C-doped Ru (10-12) GB (interstitial site 2)
functional: PET-MAD (a learned potential)
segregation energy per defect: -0.798 eV
excess volume: 0.332 Å